Calculated properties

| Crystal | Functional | Remark | Energy change of the surface reaction, each species adsorbed on its own [eV] |
|---|---|---|---|
| RhCl(PF₃)₂* + H* → Rh(PF₃)₂* + HCl* step on the (111) surface of Rh | rev-vdW-DF2 | this method puts whole depositions too far uphill | 1.46 |